Simulation summary

slab model of the monoclinic ZrO<sub>2</sub> (001) surface (P21/c, free-standing, 6 cation layers), 1 Al_Zr and 1 H_i in a bare 2×1 cell of 54 Å², dopants in the innermost layers / one-shot HSE06 on r2SCAN+rVV10 orbitals and geometries (remark: not checked against measurements) / ΔE<sub>sol</sub>(Al) (corundum + H<sub>2</sub>O in, monoclinic ZrO<sub>2</sub> out) 0.964 eV per Al